## wurtzite AlN with Mg on 16.7% of the cation sites and Hf on 16.7% of the cation sites, stress-free, one quasi-random Al32Mg8Hf8N48 cell, single domain
HSE results
remark: the same calculation in r2SCAN+rVV10 missed its lab check
d33: 17.0 pm/V
d31: -6.1 pm/V
d15: -2.8 pm/V
piezoelectric strain coefficient d33,f of a laterally clamped film, along c: 10.52 pm/V

## wz-GaN:Zn,Ta with 4.17% Zn and 2.08% Ta as percentages of all cation sites, cell and ions relaxed to zero stress, one Ga45Zn2TaN48 SQS cell, single ferroelectric domain
r²SCAN results
remark: the same calculation in r2SCAN+rVV10 missed its lab check
d33: 2.7 pm/V
d31: -1.4 pm/V
d15: -2.9 pm/V
piezoelectric strain coefficient d33,f of a laterally clamped film, along c: 1.98 pm/V

## wz-AlN:Ca,Sn with 16.7% Ca and 16.7% Sn as percentages of all cation sites, cell and ions relaxed to zero stress, one Al32Ca8Sn8N48 SQS cell, single ferroelectric domain
DFT-LDA results
remark: the same calculation in r2SCAN+rVV10 missed its lab check
d33: 9.3 pm/V
d31: -4.2 pm/V
d15: -5.5 pm/V
piezoelectric strain coefficient d33,f of a laterally clamped film, along c: 5.83 pm/V

## wurtzite Al0.75Sc0.25N doped with 4.17% Lu on the cation sites, cell and ions relaxed to zero stress, one Al34Sc12Lu2N48 SQS cell, single ferroelectric domain
HSE results
remark: the same calculation in r2SCAN+rVV10 missed its lab check
d33: 16.3 pm/V
d31: -6.1 pm/V
d15: -2.6 pm/V
piezoelectric strain coefficient d33,f of a laterally clamped film, along c: 9.66 pm/V

## GaN in the wurtzite structure, stress-free, single domain
DFT-LDA results
remark: not checked against measurements
d33: 2.7 pm/V
d31: -1.5 pm/V
d15: -3.4 pm/V
piezoelectric strain coefficient d33,f of a laterally clamped film, along c: 1.98 pm/V

## Zn0.67Mg0.33O (wurtzite), Y content 12.5% of cation sites, compensating cation vacancies 6.25% of cation sites, cell and ions relaxed to zero stress, one Zn23Mg16Y6O48 SQS cell, single ferroelectric domain
r²SCAN results
remark: the same calculation in r2SCAN+rVV10 missed its lab check; uncertain, as one strain is very soft
d33: 22.2 pm/V
d31: -9.8 pm/V
d15: -13.4 pm/V

## wurtzite Al0.67Sc0.33N doped with 16.7% Ga on the cation sites, cell and ions relaxed to zero stress, one Al24Sc16Ga8N48 SQS cell, single ferroelectric domain
DFT-LDA results
remark: the same calculation in r2SCAN+rVV10 missed its lab check
d33: 25.8 pm/V
d31: -9.4 pm/V
d15: -2.9 pm/V
piezoelectric strain coefficient d33,f of a laterally clamped film, along c: 12.92 pm/V

## wurtzite AlN doped with 6.25% B on the cation sites, cell and ions relaxed to zero stress, one Al45B3N48 SQS cell, single ferroelectric domain
HSE results
remark: the same calculation in r2SCAN+rVV10 missed its lab check
d33: 4.9 pm/V
d31: -2.0 pm/V
d15: -2.2 pm/V
piezoelectric strain coefficient d33,f of a laterally clamped film, along c: 3.73 pm/V

## wz-GaN:Zn,Nb with 4.17% Zn and 2.08% Nb as percentages of all cation sites, cell and ions relaxed to zero stress, one Ga45Zn2NbN48 SQS cell, single ferroelectric domain
r²SCAN results
remark: the same calculation in r2SCAN+rVV10 missed its lab check
d33: 2.7 pm/V
d31: -1.4 pm/V
d15: -2.9 pm/V
piezoelectric strain coefficient d33,f of a laterally clamped film, along c: 1.99 pm/V

## wurtzite GaN with Zn on 4.17% of the cation sites and Si on 4.17% of the cation sites, stress-free, one quasi-random Ga44Zn2Si2N48 cell, single domain
DFT-LDA results
remark: the same calculation in r2SCAN+rVV10 missed its lab check
d33: 2.7 pm/V
d31: -1.5 pm/V
d15: -3.3 pm/V
piezoelectric strain coefficient d33,f of a laterally clamped film, along c: 1.98 pm/V

## polar orthorhombic (Pca21) HfO2 with Al on 3.12% of the cation sites and V on 3.12% of the cation sites, stress-free, one quasi-random Hf30AlVO64 cell, single domain, axis 1 the long one and 3 along the polarization as counted from fluorite
r²SCAN results
remark: not checked against measurements
d33: -1.8 pm/V
d31: -9.2 pm/V
d32: -1.0 pm/V
d15: -9.1 pm/V
d24: 9.3 pm/V
piezoelectric strain coefficient d33,f of a laterally clamped film, along c: -4.02 pm/V

## wz-AlN with B on 25% of all cation sites, ordered into alternate cation layers along c, fully relaxed Al36B12N48 supercell, single-domain
r²SCAN results
remark: the same calculation in r2SCAN+rVV10 missed its lab check
d33: 4.4 pm/V
d31: -1.7 pm/V
d15: -1.2 pm/V
piezoelectric strain coefficient d33,f of a laterally clamped film, along c: 3.45 pm/V